Computed values

Formula & System & Method & Remark & ε(+3/+1) − E$_{VBM}$, a-InGaZnO$_{4}$ [eV] \\
\hline
C in place of O with additional F near the interface of amorphous SiO$_{2}$ atop amorphous InGaZnO$_{4}$ in model 2 & 4.0 Å into the amorphous InGaZnO4 from interface 1 & DFT-r2SCAN & one site in one model; one charge is only metastable; the glass itself may hold the carrier; includes a wider rearrangement of the stack; the same calculation in HSE06 missed its lab check & 1.63 \\